DFT results

BN (space group F-43m), C on N's site next to S on N's site, charge +1, spin 1/2, about Cs symmetry, nucleus: B with 3 N at 1.56 to 1.59 Å and 1 C at 1.57 Å, 1.57 Å from the atom with the most spin, mean of 2 alike | DD-PBE0 on HSE06 geometries | isotropic ¹¹B hyperfine coupling a: -11.7 MHz | axial ¹¹B hyperfine coupling b (A∥ = a + 2b): 1.38 MHz | quadrupole coupling eQVzz/h of ¹¹B: -1.30 MHz | net spin on the atom (in its Voronoi cell): -0.002 electrons